Calculated properties

| formula | space group | theory | volume [Å³ per atom] |
|---|---|---|---|
| Mn3C | Pnma | r2SCAN | 11 |
| TlAsO$_2$ | Cc | r2SCAN | 20 |